tetragonal barium strontium titanium oxide (BaSr2Ti3O9) in P4/mmm / PBEsol (remark: doubtful) / hole effective mass mh* harmonically averaged over directions 1.166 m_e